{"formula": "Tl2ZnI4", "sg": "P21", "case": "neutral I vacancy (site 2 of 4), 28-atom cell, from the pure elements", "xc": "PBEsol", "formation energy [eV]": 3.0}
{"formula": "orthorhombic LaIrAuAl5", "sg": "Imm2", "case": "neutral Au vacancy (V_Au), pure-element reservoirs, 32-atom supercell", "xc": "vdW-DF-cx", "remark": "doubtful: it includes the strain energy of another functional's geometry", "formation energy [eV]": 1.8}
{"formula": "cubic Rh3Pt", "sg": "Pm-3m", "case": "neutral Pt vacancy (V_Pt), platinum-rich, 32 atoms/cell", "xc": "r2SCAN+SOC", "formation energy [eV]": 2.1}
{"formula": "VTa4NbC6", "sg": "P3m1", "case": "neutral Nb vacancy, 48-atom cell, from the pure elements", "xc": "r2SCAN+SOC", "remark": "doubtful: it includes the strain energy of another functional's geometry", "formation energy [eV]": 4.1}